PBE0-D3(BJ)//ωB97X-D3(BJ) run on the gas-phase dissociative electron attachment e⁻ + SbF → Sb⁻ + F (remark: not checked against measurements) finished: thermodynamic energy threshold E_thr at 0 K = 3.02 eV
PBE0-D3(BJ)//ωB97X-D3(BJ) run on the gas-phase dissociative ionization e⁻ + Ti(MeCp)Br3 → TiBr3 + MeCp⁺ + 2 e⁻ (remark: not checked against measurements; a ground state's spin is unsure) finished: thermodynamic energy threshold E_thr at 0 K = 11.07 eV
CCSD(T)//ωB97X-D3(BJ) run on fragmentation of a free SO molecule into atomic sulfur and the O⁻ anion upon electron capture (remark: not checked against measurements) finished: thermodynamic energy threshold E_thr at 0 K = 3.85 eV
B2GP-PLYP-D3(BJ)//ωB97X-D3(BJ) run on gas-phase dissociative ionization e⁻ + Ru(iPrCp)2 → Ru(iPrCp) + iPrCp⁺ (rearranged) + 2 e⁻ (remark: not checked against measurements) finished: thermodynamic energy threshold E_thr at 0 K = 13.39 eV
B2GP-PLYP-D3(BJ)//ωB97X-D3(BJ) run on the gas-phase dissociative electron attachment e⁻ + IrMeCl2 → IrCl2⁻ + CH3 (remark: not checked against measurements) finished: thermodynamic energy threshold E_thr at 0 K = -0.68 eV
CCSD(T)//ωB97X-D3(BJ) run on gas-phase dissociative electron attachment e⁻ + styrene → Ph⁻ + C2H3 (remark: not checked against measurements) finished: thermodynamic energy threshold E_thr at 0 K = 3.82 eV
r2SCAN-D4//ωB97X-D3(BJ) run on fragmentation of a free NI molecule into atomic nitrogen and the I⁻ anion upon electron capture (remark: not checked against measurements) finished: thermodynamic energy threshold E_thr at 0 K = -1.12 eV
PBE0-D3(BJ)//ωB97X-D3(BJ) run on electron-impact dissociative attachment of GaCl2(AsH3) gas forming GaCl(AsH3) and Cl⁻ (remark: not checked against measurements) finished: thermodynamic energy threshold E_thr at 0 K = -1.16 eV
PBE0-D3(BJ)//ωB97X-D3(BJ) run on polar dissociation of an isolated WCl2 molecule to WCl⁺ and Cl⁻ by electron impact (remark: not checked against measurements; a ground state's spin is unsure) finished: thermodynamic energy threshold E_thr at 0 K = 8.95 eV
PBE0-D3(BJ)//ωB97X-D3(BJ) run on gas-phase dissociative electron attachment e⁻ + GaH3(PMe3) → GaH2(PMe3)⁻ + H (remark: not checked against measurements) finished: thermodynamic energy threshold E_thr at 0 K = 2.71 eV
PBE0-D3(BJ)//ωB97X-D3(BJ) run on gas-phase dissociative electron attachment e⁻ + 4-MeOC6H4NH2 → C7H7O (SMILES COc1cc[c]cc1) + NH2⁻, parent molecule: 4-methoxyaniline (remark: not checked against measurements) finished: thermodynamic energy threshold E_thr at 0 K = 3.85 eV
r2SCAN-D4//ωB97X-D3(BJ) run on polar dissociation of an isolated RhF2Cl molecule to RhFCl⁺ and F⁻ by electron impact (remark: not checked against measurements; a ground state's spin is unsure) finished: thermodynamic energy threshold E_thr at 0 K = 10.35 eV
PBE0-D3(BJ)//ωB97X-D3(BJ) run on the gas-phase ion-pair formation e⁻ + P(iPr)Cl2 → P(iPr)Cl⁺ + Cl⁻ + e⁻ (remark: not checked against measurements) finished: thermodynamic energy threshold E_thr at 0 K = 7.81 eV
PBE0-D3(BJ)//ωB97X-D3(BJ) run on gas-phase dissociative electron attachment e⁻ + GeMeI2 → GeI2 + CH3⁻ (remark: not checked against measurements) finished: thermodynamic energy threshold E_thr at 0 K = 1.54 eV
B2GP-PLYP-D3(BJ)//ωB97X-D3(BJ) run on gas-phase dissociative electron attachment e⁻ + Rh(allyl)(CO)3 → Rh(allyl)(CO)2⁻ + CO (remark: not checked against measurements) finished: thermodynamic energy threshold E_thr at 0 K = 0.16 eV
CCSD(T)//ωB97X-D3(BJ) run on dissociative (e,2e) reaction of gas-phase NiHBr leading to neutral NiH and the Br⁺ ion (remark: not checked against measurements) finished: thermodynamic energy threshold E_thr at 0 K = 14.48 eV
B2GP-PLYP-D3(BJ)//ωB97X-D3(BJ) run on electron-impact dissociative attachment of CF3OH gas forming CF2OH and F⁻, parent molecule: trifluoromethanol (remark: not checked against measurements) finished: thermodynamic energy threshold E_thr at 0 K = 1.98 eV
ωB97M-V//ωB97X-D3(BJ) run on the gas-phase dissociative electron attachment e⁻ + Ta(SH) → Ta + SH⁻ (remark: not checked against measurements; a ground state's spin is unsure; an atom's spin-orbit lowering may be too small) finished: thermodynamic energy threshold E_thr at 0 K = 0.92 eV
ωB97M-V//ωB97X-D3(BJ) run on FeCl2(CO)⁻ formation through loss of neutral CO in DEA to gaseous FeCl2(CO)2 (remark: not checked against measurements) finished: thermodynamic energy threshold E_thr at 0 K = -1.76 eV
ωB97M-V//ωB97X-D3(BJ) run on gas-phase dissociative ionization e⁻ + 4-ClC6H4NH2 → C6H6N⁺ (SMILES Nc1cc[c]cc1) + Cl + 2 e⁻, parent molecule: 4-chloroaniline finished: thermodynamic energy threshold E_thr at 0 K = 11.79 eV
ωB97M-V//ωB97X-D3(BJ) run on gas-phase ion-pair formation e⁻ + SeCl(OEt) → SeCl⁻ + OEt⁺ (rearranged) + e⁻ (remark: not checked against measurements) finished: thermodynamic energy threshold E_thr at 0 K = 6.14 eV
ωB97M-V//ωB97X-D3(BJ) run on the gas-phase dissociative ionization e⁻ + SiHEt2 → SiHEt⁺ + C2H5 + 2 e⁻ (remark: not checked against measurements) finished: thermodynamic energy threshold E_thr at 0 K = 10.50 eV
CCSD(T)//ωB97X-D3(BJ) run on dissociative electron attachment to gas-phase C3F6 yielding CF2CFCF2⁻ + F, parent molecule: hexafluoropropene (remark: not checked against measurements) finished: thermodynamic energy threshold E_thr at 0 K = 3.61 eV
CCSD(T)//ωB97X-D3(BJ) run on dissociative electron attachment to gas-phase TiH2F2 yielding TiH2F⁻ + F (remark: not checked against measurements) finished: thermodynamic energy threshold E_thr at 0 K = 5.11 eV
PBE0-D3(BJ)//ωB97X-D3(BJ) run on dissociative electron attachment to gas-phase C2F yielding CF⁻ + C, parent molecule: fluoroethynyl radical (remark: not checked against measurements) finished: thermodynamic energy threshold E_thr at 0 K = 4.87 eV
PBE0-D3(BJ)//ωB97X-D3(BJ) run on Zr(SH)2⁻ formation through loss of neutral SH in DEA to gaseous Zr(SH)3 (remark: not checked against measurements) finished: thermodynamic energy threshold E_thr at 0 K = 2.68 eV
ωB97M-V//ωB97X-D3(BJ) run on the gas-phase dissociative electron attachment e⁻ + YCl3(PH3) → YCl2(PH3)⁻ (as loosely held pieces) + Cl (remark: not checked against measurements; a ground state's spin is unsure) finished: thermodynamic energy threshold E_thr at 0 K = 4.49 eV
ωB97M-V//ωB97X-D3(BJ) run on electron-impact dissociative attachment of HfCl2Br2 gas forming HfClBr2 and Cl⁻ (remark: not checked against measurements) finished: thermodynamic energy threshold E_thr at 0 K = 1.63 eV
PBE0-D3(BJ)//ωB97X-D3(BJ) run on the gas-phase dissociative electron attachment e⁻ + acac → CH3CCHC(O)CH3⁻ + O, parent molecule: the neutral radical of the acetylacetonato ligand (remark: not checked against measurements) finished: thermodynamic energy threshold E_thr at 0 K = 4.12 eV
ωB97M-V//ωB97X-D3(BJ) run on gas-phase dissociative electron attachment e⁻ + InH2(OiPr) → InH(OiPr)⁻ + H (remark: not checked against measurements) finished: thermodynamic energy threshold E_thr at 0 K = 1.08 eV
B2GP-PLYP-D3(BJ)//ωB97X-D3(BJ) run on the gas-phase dissociative ionization e⁻ + Bi(OH)2 → Bi(OH) + OH⁺ + 2 e⁻ (remark: not checked against measurements) finished: thermodynamic energy threshold E_thr at 0 K = 15.65 eV
r2SCAN-D4//ωB97X-D3(BJ) run on dissociative electron attachment to gas-phase PHBr2 yielding PHBr⁻ + Br (remark: not checked against measurements) finished: thermodynamic energy threshold E_thr at 0 K = 1.25 eV